First-principles data

tetragonal BaGa₂Se₄ (I422, no. 97) by r2SCAN and r2SCAN+rVV10 -> highest polar longitudinal frequency 272 cm-1